{"compound": "In2Mg3Ni2", "space_group": "R-3m, No. 166", "method": "r²SCAN", "mean density of states in a window of roughly ±0.2 eV centred on EF [states/eV per atom]": 0.317, "GH [GPa]": 33.04, "isotropic Young's modulus in the Voigt–Reuss–Hill (VRH) scheme [GPa]": 86.49, "elastic stiffness coefficient c11 [GPa]": 143.9, "elastic stiffness coefficient c12 [GPa]": 91.30, "elastic stiffness coefficient c13 [GPa]": 31.75}
{"compound": "ordered Hf0.5Ti2.5C", "space_group": "Pm, No. 6", "method": "r²SCAN", "mean density of states in a window of roughly ±0.2 eV centred on EF [states/eV per atom]": 0.826}
{"compound": "Lu5Se4S", "space_group": "I4/mmm", "system": "-3% biaxial strain in the (001) plane", "method": "HSE06", "mean density of states in a window of roughly ±0.2 eV centred on EF [states/eV per atom]": 0.258}
{"compound": "Hf2InN", "space_group": "P6_3/mmc, No. 194", "method": "HSE06", "mean density of states in a window of roughly ±0.2 eV centred on EF [states/eV per atom]": 0.273}
{"compound": "AgNb2", "space_group": "P4/nmm, No. 129", "method": "r²SCAN+rVV10", "mean density of states in a window of roughly ±0.2 eV centred on EF [states/eV per atom]": 0.747}
{"compound": "Co2Ni2GeSi", "space_group": "P4mm", "system": "on the lattice of Pt2Ni2GeSi", "method": "HSE06", "mean density of states in a window of roughly ±0.2 eV centred on EF [states/eV per atom]": 0.355, "degree of spin polarisation around EF [%]": -5.11, "largest on-site spin moment [μ_B]": 2.078}
{"compound": "PrAgAl3", "space_group": "I4mm", "system": "+1.5% biaxial strain in the (100) plane, other dimensions held", "method": "r²SCAN", "mean density of states in a window of roughly ±0.2 eV centred on EF [states/eV per atom]": 0.861, "degree of spin polarisation around EF [%]": 59.93, "largest on-site spin moment [μ_B]": 2.100, "strain energy [meV/atom]": -3.767, "average in-plane stress (σxx + σyy)/2 (tensile > 0) [GPa]": 2.294}
{"compound": "Al4CoPtRu2", "space_group": "P4mm, No. 99", "method": "HSE03", "mean density of states in a window of roughly ±0.2 eV centred on EF [states/eV per atom]": 0.307}
{"compound": "Cu8Li", "space_group": "I4/mmm, No. 139", "method": "LDA", "mean density of states in a window of roughly ±0.2 eV centred on EF [states/eV per atom]": 0.303}
{"compound": "LaAu", "space_group": "P63/mmc", "method": "PBEsol", "mean density of states in a window of roughly ±0.2 eV centred on EF [states/eV per atom]": 1.059, "mean Fermi velocity ⟨vF⟩ [10⁵ m/s]": 2.432}
{"compound": "HgMgPt3Si", "space_group": "R3m, No. 160", "method": "r²SCAN", "mean density of states in a window of roughly ±0.2 eV centred on EF [states/eV per atom]": 0.177}
{"compound": "AlBiS", "space_group": "Cmc2_1, No. 36", "method": "HSE06", "mean density of states in a window of roughly ±0.2 eV centred on EF [states/eV per atom]": 0.144}
{"compound": "Ti4AlSnC2", "space_group": "P-6m2", "system": "on the lattice of Ti4AlGeC2", "method": "LAK", "mean density of states in a window of roughly ±0.2 eV centred on EF [states/eV per atom]": 0.316}
{"compound": "PbSi4", "space_group": "Imm2, No. 44", "method": "LDA", "mean density of states in a window of roughly ±0.2 eV centred on EF [states/eV per atom]": 0.073}
{"compound": "Cu7Li3", "space_group": "C2/m, No. 12", "method": "vdW-DF", "mean density of states in a window of roughly ±0.2 eV centred on EF [states/eV per atom]": 0.307}
{"compound": "Rh2RuSn3U3", "space_group": "P-6, No. 174", "system": "+1.5% biaxial strain in the (0001) plane", "method": "BEEF-vdW", "mean density of states in a window of roughly ±0.2 eV centred on EF [states/eV per atom]": 1.445, "degree of spin polarisation around EF [%]": 69.83, "largest on-site spin moment [μ_B]": 2.148, "strain energy [meV/atom]": 3.643, "average in-plane stress (σxx + σyy)/2 (tensile > 0) [GPa]": 2.020}